Computed values

Co<sub>2</sub>AlFe in P4/mmm, tetragonal / DFT (PBEsol) (remark: doubtful: it includes the strain energy of another functional's geometry) / mixing enthalpy with respect to Pm-3m CoFe and Pm-3m CoAl 6.984 meV atom⁻¹